Calculated properties

At the HSE06 level, N_O near the Al2O3/Al0.25Ga0.75N(0001) interface (0.7 Å into the amorphous Al2O3 from interface 1, the Ga face, (0001), of Al0.25Ga0.75N against Al2O3, at a site bonded to 2 Al + 1 Ga) (remark: one site in one model; this method missed its lab check) shows an optical (vertical) defect level for charge 0 → -1, referenced to the valence band edge of Al0.25Ga0.75N of 3.52 eV, a reorganisation energy released in charge state -1 after vertical charge transition from 0 of 1.08 eV, an optical (vertical) defect level for charge -1 → 0, referenced to the valence band edge of Al0.25Ga0.75N of 1.31 eV, a reorganisation energy released in charge state 0 after vertical charge transition from -1 of 1.14 eV and a mass-weighted displacement ΔQ between charge states 0 and -1 of 2.2 amu^½ Å.